Calculated properties

Task: estimate the HSE06+SOC result for mobile holes (h⁺) in double perovskite InBa2SbO6.
Answer: S at carrier concentration 1e+18 cm⁻³ and T = 900 K 845 μV/K, S at carrier concentration 1e+19 cm⁻³ and T = 900 K 647 μV/K, S at carrier concentration 1e+20 cm⁻³ and T = 900 K 449 μV/K and S at carrier concentration 1e+21 cm⁻³ and T = 900 K 252 μV/K

Task: estimate the r²SCAN+SOC result for mobile holes (h⁺) in ZnBa2B6O12 (P-1, no. 2).
Answer: S at carrier concentration 1e+18 cm⁻³ and T = 900 K 719 μV/K, S at carrier concentration 1e+19 cm⁻³ and T = 900 K 521 μV/K, S at carrier concentration 1e+20 cm⁻³ and T = 900 K 322 μV/K and S at carrier concentration 1e+21 cm⁻³ and T = 900 K 116 μV/K

Task: estimate the r²SCAN+SOC result for holes in SrSnF6 (Fm-3m) (remark: The holes are so heavy that they may hop rather than move in bands, which the calculation assumes).
Answer: S at carrier concentration 1e+18 cm⁻³ and T = 900 K 909 μV/K, S at carrier concentration 1e+19 cm⁻³ and T = 900 K 711 μV/K, S at carrier concentration 1e+20 cm⁻³ and T = 900 K 512 μV/K and S at carrier concentration 1e+21 cm⁻³ and T = 900 K 313 μV/K

Task: estimate the HSE06+SOC result for electrons in In2Se5 (Cc).
Answer: S at carrier concentration 1e+18 cm⁻³ and T = 900 K -521 μV/K, S at carrier concentration 1e+19 cm⁻³ and T = 900 K -327 μV/K, S at carrier concentration 1e+20 cm⁻³ and T = 900 K -161 μV/K and S at carrier concentration 1e+21 cm⁻³ and T = 900 K -82 μV/K